We ran GFN1-xTB (tight binding) on HfTi6N7 [I4/mmm] and found that its bulk modulus is 227 GPa. We ran PBEsol on orthorhombic ordered GaP$_{0.5}$As$_{0.5}$ [Pmn2$_{1}$] (under uniaxial strain of +2.4% in the [010] direction) and found that its computed smallest direct gap is 0.884 eV. As measured, GaP0.5As0.5 (alloy, F-43m) has a smallest direct gap of 2.04 eV (polycrystal, 1e+17 carriers per cm³, 300 K, electroreflectance). We ran r2SCAN on tetragonal PbZrO$_{2}$Se [P4/mmm] (12 GPa) and found that its mean electron effective mass is 0.14 electron masses. We ran rSCAN on tetragonal SnCSi$_{6}$ [P$\bar{4}$2m] (under uniaxial strain of +0.75% in the [001] direction) and found that its energy relative to the unstrained cell is 0.329 meV/atom and its uniaxial stress, positive in tension is 0.865 GPa. When a two-dimensional (2D) nanosheet of ZrSnS$_{2}$Se$_{2}$ (both in-plane lattice constants changed by +1.5%) is calculated with SCAN (remark: doubtful: so small a gap may close between the k-points), the computed band gap is 0.09 eV. We ran PBEsol on orthorhombic MgSiN$_{2}$ (under uniaxial strain of +2.4% in the [010] direction) and found that its longest distance from N to its first shell of neighbours is 1.765 Å and its mean transverse strain is -0.839 %. When monoclinic In$_{5}$Ga$_{3}$Se$_{5}$S$_{3}$ [Pm] (under biaxial strain of +3% in the (001) plane) is calculated with HSE06@PBE, the computed smallest direct gap is 0.759 eV. We ran MACE-MPA-0+D3(BJ) (machine-learned potential) on rhombohedral ordered AlAs$_{0.6}$Sb$_{0.4}$ [R3m] and found that its elastic constant C44 is 26.26 GPa. When a two-dimensional (2D) nanosheet of SnSe is calculated with r2SCAN (remark: doubtful), the ionization potential is 6.43 eV. We ran PET-OMat-S (machine-learned potential) on AlB3N3P [Cm] (remark: without LO-TO splitting) and found that its highest zone-center phonon frequency is 1127 cm⁻¹. When orthorhombic ScTaV$_{2}$Re$_{2}$ [Imm2] ([001]–[010] shear strain: +1.12%) is calculated with PBEsol, the mean distance to the nearest neighbour is 2.688 Å, the shortest distance from Sc to its first shell of neighbours is 2.984 Å and the longest distance from Sc to its first shell of neighbours is 3.170 Å. We ran PBE on cubic LaAlO$_{3}$ [Pm$\bar{3}$m] (under uniaxial strain of +2% in the [110] direction, other dimensions fixed) and found that its energy relative to the unstrained cell is 4.951 meV/atom and its uniaxial stress, positive in tension is 7.030 GPa. When orthorhombic FeSe [Cmme] (+1.5% (001) biaxial strain, out-of-plane dimension fixed) is calculated with HSE06, the largest spin moment on one atom is 3.207 μB. When monoclinic AuCu$_{7}$O$_{4}$ [P2/m] is calculated with PBE, the volume is 14.1 Å³ per atom. We ran LDA on trigonal Sn$_{2}$Re$_{2}$S$_{7}$Se [P3m1] and found that its density of states within about 0.4 eV of the Fermi level is 0.411 states/eV per atom. We ran PET-MAD-S 1.6 (machine-learned potential) on cubic Ti$_{4}$CN$_{3}$ [Pm$\bar{3}$m] (2.5 GPa) and found that its volume is 9.6 Å³ per atom. We ran r2SCAN on VWCN [R3m] (-2% uniaxial strain along [0001]) and found that its mean transverse strain is 0.498 %. We ran PBE+D3 on orthorhombic BaIn$_{2}$Al$_{2}$ [Imm2] (remark: doubtful: it includes the strain energy of another functional's geometry) and found that its formation energy is -0.30 eV per atom. We ran r2SCAN on monoclinic Mn$_{2}$Cr$_{2}$Ta$_{2}$O$_{9}$ [C2/c] and found that its largest spin moment on one atom is 4.540 μB. We ran LDA on Cs2TiF6 [P-3m1] (on the lattice of Cs2ZrF6) and found that its mean distance to the nearest neighbour is 2.138 Å and its mean distance from the Ti site to its 6 nearest neighbours is 1.871 Å. When orthorhombic TiSi [Cmmm] (under biaxial strain of -1% in the (010) plane) is calculated with PBEsol, the lowest optical phonon at the zone centre (negative if imaginary) is 138.4 cm⁻¹. When rhombohedral Ta$_{2}$CSi [R$\bar{3}$m] is calculated with r2SCAN, the density of states within about 0.2 eV of the Fermi level is 0.637 states/eV per atom and the mean Fermi velocity is 5.377 10⁵ m/s. When hexagonal FeSb [P6$_{3}$/mmc] (spins antiparallel between neighbouring (0001) planes) is calculated with PBE, the volume is 17.1 Å³ per atom. When spinel CuCo$_{2}$O$_{4}$ (under biaxial strain of -0.8% in the (001) plane) is calculated with PBE, the volume is 9.5 Å³ per atom.